crystal  case  theory  binding energy (> 0 is attractive) for La(Hf)^{×} + La(Hf)^{×} ⇌ (La(Hf)-La(Hf))^{×} [eV]  binding energy (> 0 is attractive) for La(Hf)′ + La(Hf)′ ⇌ (La(Hf)-La(Hf))′′ [eV]
ferroelectric orthorhombic HfO2  La–La complex (La(Hf)–La(Hf))  PBE0  0.43  -0.11